DFT results

Tl₂(SeO₃)₃ in #14 by DFT-HSE06 → computed E_g 3.72 eV
Sc2IrPd3Ge4 in P-4m2 by DFT-r2SCAN → computed E_g 0.00 eV
Ge₂WF₈ in #2 by DFT-HSE06 → computed E_g 2.29 eV
Tl₄Sm₃DyS₈ in #166 by DFT-HSE06 (remark: 4f levels left out) → computed E_g 2.14 eV
ScFe4Zn in F-43m by DFT-r2SCAN → computed E_g 0.00 eV
Eu5Pt4 in Pnma by DFT-r2SCAN → computed E_g 0.00 eV
Cu₂F₃ in #15 by DFT-r2SCAN → computed E_g 0.00 eV
NaAgGa₂Cl₈ in #147 by DFT-HSE06 → computed E_g 4.49 eV
Dy₃CuGeSe₇ in #173 by DFT-HSE06 (remark: 4f levels left out) → computed E_g 2.04 eV
RbTaOCl4 in C2 by DFT-HSE06 → computed E_g 4.23 eV
Ba₇Ti(BO₃)₆ in #148 by DFT-HSE06 → computed E_g 4.36 eV
RbPaNb₂O₈ in #164 by DFT-HSE06 → computed E_g 5.25 eV
CsNi(SeO₄)₂ in #148 by r2SCAN+U → computed E_g 0.81 eV
Rh6B3As in P21/m by DFT-HSE06 → computed E_g 0.00 eV
Y₂NiSn₃ in #8 by DFT-r2SCAN → computed E_g 0.00 eV
C₁₃H₂₂B₂N₂Zn in #2 by DFT-HSE06 → computed E_g 5.04 eV